DFT results

HSE06 hybrid DFT run on HfO2 (Pca21), Sr on Hf's site next to Y on Hf's site, charge 0, spin 1/2, about C1 symmetry, nucleus: Hf with 7 O at 2.06 to 2.27 Å, 2.1 Å from the atom with the most spin (remark: a lower, rearranged state exists; the electron may be partly the host's own; the isotropic part lacks core polarization) finished: isotropic hyperfine coupling constant of ¹⁷⁷Hf = -19.5 MHz, ¹⁷⁷Hf dipolar HFC A_dip (A∥ = A_iso + 2A_dip) = -0.70 MHz